Calculated properties

ScNb2Mn3 (P4/mmm)
functional: DFT-HSE06
V/N: 18 A^3/atom

GeTi3C3Sn (Amm2)
functional: DFT-r2SCAN
formation energy per atom: 0.2 eV per atom